Calculated properties

Formula	Symmetry	Method	Cell volume per atom [Å³ per atom]
monoclinic BeMoO<sub>3</sub>	No. 4	r²SCAN	9.4